Compound	Space group	Theory	Result
h-gallium(II) telluride	-	r2SCAN+D4	frequency of the softest optical mode at the Brillouin-zone center 16 cm^-1; highest zone-centre phonon wavenumber with the longitudinal-optical (LO) correction 288 cm^-1; largest eigenvalue of the static dielectric tensor 11.46
Ni2Co(PO4)2	P21/c	r2SCAN+U	frequency of the softest optical mode at the Brillouin-zone center 107 cm^-1
CaCu3Sn4O12	No. 204	r2SCAN+U	frequency of the softest optical mode at the Brillouin-zone center 88 cm^-1
AlVO3	No. 148	r2SCAN+U	frequency of the softest optical mode at the Brillouin-zone center 245 cm^-1